First-principles data

A defect pair of a silicon monovacancy and oxygen at the carbon position in 4H-CSi (4H polytype, charge 0, spin 1, on the hexagonal site of C and the quasi-cubic site of Si, about Cs symmetry, nucleus: C with 3 Si at 1.82 to 1.83 Å, 3.3 Å from the atom with the most spin) was studied in PBEsol on HSE06 geometries, where its ¹³C Fermi contact term a equals 54.7 MHz, its anisotropic ¹³C HFC A_aniso (A∥ = A_iso + 2A_aniso) equals 17.2 MHz and its spin density integrated over the atom's Voronoi cell equals 0.408 electrons.